Computed values

An O atom (of a hydroxyl; neighbours Ga at 1.90 Å (which has 4 O), In at 2.17 Å (5 O); H at 0.981 Å; 0.98 Å from the defect) at interstitial H (charge +1; as a hydroxyl; nearest metals Ga at 2.5 Å, Ga at 2.6 Å, In at 2.6 Å, Ga at 2.9 Å and Zn at 3.1 Å) in amorphous InGaZnO4 (1 eV broadening, energy scale calibrated to ZnO's measured peak) was studied in r2SCAN with half a core hole (remark: not checked against measurements; a learned potential made the glass), where its σ_peak of the O K-edge absorption (single peak) equals 1.45 Mb.